Calculated properties

* Ge3Bi2Te6 [R3m], +1.5% [11-20] uniaxial strain, lateral dimensions fixed: HSE density of states within about 0.4 eV of the Fermi energy 0.161 states/eV per atom
* Hf2ZrNi4Si4 [Immm], +2% [001] uniaxial strain, lateral dimensions fixed: GGA-PBEsol density of states within about 0.4 eV of the Fermi energy 0.396 states/eV per atom, energy relative to the unstrained structure 6.235 meV/atom, σ_uniaxial (tensile > 0) 6.850 GPa
* La4BiS7 [P-4m2], 3 GPa: GGA-PBEsol density of states within about 0.4 eV of the Fermi energy 0.213 states/eV per atom
* Sr2Cu2O5 [Pbam], -2.4% uniaxial deformation along [100]: r²SCAN density of states within about 0.4 eV of the Fermi energy 0.477 states/eV per atom, energy relative to the unstrained structure 3.354 meV/atom, σ_uniaxial (tensile > 0) -3.639 GPa
* VCrFe4Pt18 [I4/mmm], -2.4% biaxial strain in the (001) plane, other dimensions held: GGA-PBEsol (remark: not the ground state) density of states within about 0.4 eV of the Fermi energy 1.079 states/eV per atom, spin polarisation near the Fermi level -13.87 %, maximum atom-resolved spin moment 3.244 μB, energy relative to the unstrained structure 32.62 meV/atom, mean biaxial stress (tension positive) -16.05 GPa
* Fe9Al2Ge [P-3m1]: r²SCAN density of states within about 0.4 eV of the Fermi energy 0.435 states/eV per atom, spin polarisation near the Fermi level -24.88 %, maximum atom-resolved spin moment 2.604 μB
* MnFe3Al2 [P-3m1]: GGA-PBEsol (remark: doubtful) density of states within about 0.4 eV of the Fermi energy 1.164 states/eV per atom, spin polarisation near the Fermi level 53.84 %, maximum atom-resolved spin moment 2.156 μB
* Mo3PtS4Te4 [R3m]: BEEF-vdW density of states within about 0.4 eV of the Fermi energy 0.360 states/eV per atom